Calculated properties

Calculations on HfWO$_5$ (Pm, No. 6) (+3% biaxial strain in the (100) plane) with LAK yield a calculated band gap of 0.5 eV.